Simulation summary

According to PBEsol, ScCu2GaO4 [P-3m1] has an a-axis length of 3.092 angstrom, a c lattice constant of 11.39 angstrom, a mass density of 5.383 g/cm³ and an average nearest-neighbor distance ⟨d$_{NN}$⟩ of 1.884 angstrom. According to MACE-MPA-0 (machine-learned potential), tetragonal Mg$_2$SSe [P4/mmm, tetragonal] (uniaxial [110] strain of +1.5%) (remark: without LO-TO splitting) has an ω$_{max}$(Γ) of 258 cm^-1. According to PBEsol, Zr2CN [Fmmm] has a cell volume per atom of 12.3 A^3/atom. At the PBE level, hexagonal SnGe [P6$_3$mc, hexagonal] shows a cell volume per atom of 29.9 A^3/atom. According to GFN1-xTB (tight binding), InAs (uniaxial [111] strain of +1.5%) has a total energy per atom referenced to zero strain of 1.003 meV/atom and a uniaxial stress (tension positive) of 0.796 GPa. At the PBE level, tetragonal HfZrN$_2$ [P4/mmm, tetragonal] (same cell size and shape as HfTiN$_2$) shows a θ$_D$ from elastic constants of 624.2 K. At the LDA level, zinc-blende AlAs [F-43m] (+4.5% shear strain between [001] and [110]) shows a hole conductivity effective mass (directional harmonic mean) of 0.238 m₀, a total energy per atom referenced to zero strain of 7.585 meV/atom and a shear stress of 2.410 GPa. At the MACE-MPA-0 (machine-learned potential) level, tetragonal Mn$_3$Cu$_3$ZnAl$_5$ [P4mm, tetragonal] shows a cell volume per atom of 13.2 A^3/atom.